Computed values

[HSE06 + spin-orbit coupling] Sr3Ca2Si2N6 (C2/c), electrons: absolute Seebeck coefficient S(T = 600 K) at doping level N = 1e+18 cm⁻³ = -479 uV/K, absolute Seebeck coefficient S(T = 600 K) at doping level N = 1e+19 cm⁻³ = -284 uV/K, absolute Seebeck coefficient S(T = 600 K) at doping level N = 1e+20 cm⁻³ = -115 uV/K